First-principles data

Q: What does the RPA on two polymorphs (on r2SCAN's orbitals) give for tetragonal scheelite BiVO4 in I41/a?
A: The E_RPA − E_RPA(other polymorph) is -11 meV atom⁻¹.